First-principles data

α-cristobalite SiO2(101) with 4.9 single silanols per nm², etch step (*CH2)(*O)2SiF + HF(g) + NH3(g) → (*O)2SiF2 + *CH3 + NH3(g) (HF breaking the Si-C back bond, with NH3 as the proton's relay; CH2 in place of one of the site's O neighbours), 1.63 nm² cell | rev-vdW-DF2//r2SCAN+rVV10 (remark: r2SCAN+rVV10 missed its lab check on barriers) | intrinsic activation energy (relative to the adsorbed reactant): 2.30 eV | ΔE_TS (relative to the separated reactants): 0.79 eV | reverse activation barrier relative to the adsorbed products: 1.71 eV